First-principles data

compound, symmetry, case, method, energy difference ΔE with respect to the unstrained lattice [meV/atom], stress along the uniaxial loading direction (positive for tension) [GPa]
trigonal Al3 As1 Sb2, "P3m1, #156", uniaxial [11-20] strain of +3%, PET-OMat-S (machine-learned potential), 5.700, 2.160